{"formula": "Pt2RuV", "sg": "P4/mmm", "xc": "r2SCAN meta-GGA", "magnetization M [Bohr magnetons per atom]": 0.10}
{"formula": "Ga2Cu8Mn", "sg": "C2/m", "xc": "r2SCAN meta-GGA", "magnetization M [Bohr magnetons per atom]": 0.00}